First-principles data

SnO2 (P42/mnm) with Ti on 4.17% of the Sn sites (1.1×10²¹ cm⁻³), periodic array of neutral dopants, at the undoped r2SCAN lattice, no spin-orbit coupling by LAK on r2SCAN geometries (remark: not checked against measurements) → mean energy of the third-lowest Ti d level in the conduction band (above the valence band edge) 5.48 eV, bottom of the third-lowest Ti d level in the conduction band (above the valence band edge) 5.06 eV, top of the third-lowest Ti d level in the conduction band (above the valence band edge) 5.86 eV, filling of the third-lowest Ti d level in the conduction band 0.0 %, share on Ti of the third-lowest Ti d level in the conduction band 40 %
Ti-doped In2O3 (Ia-3, 6.25% of In sites substituted, 1.9×10²¹ cm⁻³), neutral dopants periodically arranged on sites of symmetry 2 with 6-fold oxygen coordination, undoped lattice constants from r2SCAN, SOC omitted by TASK on r2SCAN geometries (remark: not checked against measurements; another form is close in energy, and other methods may prefer it; dopant states pin the Fermi level, so the carrier count is an estimate) → mean energy of the third-lowest Ti d level in the conduction band (above the valence band edge) 6.20 eV, bottom of the third-lowest Ti d level in the conduction band (above the valence band edge) 5.75 eV, top of the third-lowest Ti d level in the conduction band (above the valence band edge) 6.87 eV, filling of the third-lowest Ti d level in the conduction band 0.0 %, share on Ti of the third-lowest Ti d level in the conduction band 48 %
Ti-doped SnO2 (P42/mnm, 3.12% of Sn sites substituted, 8.6×10²⁰ cm⁻³), periodic dopants in the neutral charge state, lattice vectors of the r2SCAN-relaxed undoped host, spin-orbit effects omitted by LAK on r2SCAN geometries (remark: not checked against measurements) → mean energy of the third-lowest Ti d level in the conduction band (above the valence band edge) 5.51 eV, bottom of the third-lowest Ti d level in the conduction band (above the valence band edge) 5.04 eV, top of the third-lowest Ti d level in the conduction band (above the valence band edge) 5.67 eV, filling of the third-lowest Ti d level in the conduction band 0.0 %, share on Ti of the third-lowest Ti d level in the conduction band 38 %